Simulation summary

reaction AlH3(N(CH3)3)* → AlH2(N(CH3)3)* + H* on Mo(110) precovered with 2.3 acac per nm², 1.75 nm² cell, acac: acetylacetonate by rev-vdW-DF2 (remark: this method missed its lab check on clean surfaces' barriers; the layer has a lower arrangement that the search missed) -> apparent activation energy relative to the gas-phase reactant -2.85 eV
CH3CH2I* → CH3CHI* + H* on Ru(0001) precovered with 1.3 cod nm⁻², 1.59 nm² cell, cod: 1,5-cyclooctadiene by rev-vdW-DF2 (remark: this method missed its lab check on clean surfaces' barriers; a lower path, on which other bonds change too, may exist; any barrier to entering the layer is left out; a reactant or product has no intact minimum; further bonds break past the saddle) -> apparent activation energy relative to the gas-phase reactant -0.38 eV